Simulation summary

hexagonal Ti$_{5}$Si$_{3}$ [P6$_{3}$/mcm, hexagonal], Mn$_{5}$Si$_{3}$ prototype, fully relaxed shear in the (01$\bar{1}$0)[2$\bar{1}$$\bar{1}$0] slip system; RPBE; true shear stress (at 1.4% shear strain) 1.15 GPa; true shear stress (at 3.5% shear strain) 2.89 GPa; true shear stress (at 7% shear strain) 5.83 GPa; true shear stress (at 10.5% shear strain) 8.79 GPa; true shear stress (at 14% shear strain) 11.7 GPa; true shear stress (at 17.5% shear strain) 14.3 GPa
GaAs [F$\bar{4}$3m, cubic], periodically ordered alloy containing 1 Si_Ga per 8 Ga lattice sites, charge-neutral Ga$_{7}$SiAs$_{8}$ cell with F$\bar{4}$3m symmetry, sheared on the (111) plane in the [11$\bar{2}$] direction, remaining stresses relaxed to zero; DFT-PBEsol; true shear stress (at 42% shear strain) 3.96 GPa
hexagonal Ti$_{2}$AlN [P6$_{3}$/mmc, hexagonal], MAX phase, shear on the (0001) plane in the [1$\bar{1}$00] direction, all other stress components relaxed; DFT-PBEsol; true shear stress (at 1.4% shear strain) 1.89 GPa; true shear stress (at 3.5% shear strain) 4.63 GPa; true shear stress (at 7% shear strain) 8.78 GPa; true shear stress (at 8.8% shear strain) 10.3 GPa; true shear stress (at 10.5% shear strain) 11.5 GPa; true shear stress (at 12.2% shear strain) 12.0 GPa
cubic Mo$_{3}$Al [Pm$\bar{3}$n, cubic], Cr$_{3}$Si prototype, fully relaxed shear in the (001)[010] slip system; DFT (r2SCAN); true shear stress (at 1.4% shear strain) 1.57 GPa; true shear stress (at 3.5% shear strain) 3.90 GPa; true shear stress (at 7% shear strain) 7.70 GPa; true shear stress (at 10.5% shear strain) 11.3 GPa; true shear stress (at 14% shear strain) 14.7 GPa; true shear stress (at 17.5% shear strain) 17.6 GPa
IrSi [Pnma], MnP-type structure, axes b < a < c, in shear on (101) along [010], other stresses relaxed; RPBE (remark: past the first instability in r2SCAN); true shear stress (at 24.5% shear strain) 4.85 GPa
cubic BeTe [F$\bar{4}$3m, cubic], pure shear stress on the (111) plane in the [11$\bar{2}$] direction; DFT-PBEsol; true shear stress (at 1.4% shear strain) 0.47 GPa; true shear stress (at 3.5% shear strain) 1.14 GPa; true shear stress (at 7% shear strain) 2.14 GPa; true shear stress (at 10.5% shear strain) 3.00 GPa; true shear stress (at 14% shear strain) 3.73 GPa; true shear stress (at 17.5% shear strain) 4.32 GPa
cubic Fe [Im$\bar{3}$m, cubic], pure shear stress on the (123) plane in the [$\bar{1}$$\bar{1}$1] direction; DFT-PBEsol (remark: functionals differ widely for this metal); true shear stress (at 1.4% shear strain) 1.24 GPa; true shear stress (at 3.5% shear strain) 2.95 GPa; true shear stress (at 7% shear strain) 5.48 GPa; true shear stress (at 10.5% shear strain) 7.36 GPa; true shear stress (at 14% shear strain) 8.33 GPa; true shear stress (at 17.5% shear strain) 8.86 GPa
cubic ZrN [Fm$\bar{3}$m, cubic], (110)[1$\bar{1}$0] shear test under a steady hydrostatic tensile preload of 2 GPa, otherwise free to deform, stress and strain zeroed after preloading; DFT (r2SCAN); true shear stress (at 1.4% shear strain) 2.81 GPa; true shear stress (at 3.5% shear strain) 7.06 GPa; true shear stress (at 7% shear strain) 13.9 GPa; true shear stress (at 10.5% shear strain) 19.8 GPa